DFT results

The reaction [C4H9S]* + Hf(NEtMe)4 → NEtMe* + [C4H9S]Hf(NEtMe)3* (Hf(NEtMe)4 = tetrakis(ethylmethylamido)hafnium) at a full inhibitor layer of butanethiol (bound by BuSH → C4H9S* + ½ H2; 6.1 per nm²), less one molecule per cell, on bare Cu(111) (1.48 nm² cell) was studied in r2SCAN+rVV10 (remark: a surface atom is drawn up, over an unknown barrier; an inhibitor lifts off the surface, over an unknown barrier; an unconfirmed saddle), where its atoms-in-molecules (AIM) charge of the reacting Cu atom at the transition state equals 0.40 e, its atoms-in-molecules (AIM) charge of the reacting S atom at the transition state equals -0.55 e, its atoms-in-molecules (AIM) charge of the reacting Hf atom at the transition state equals 2.33 e and its atoms-in-molecules (AIM) charge of the reacting N atom at the transition state equals -1.17 e.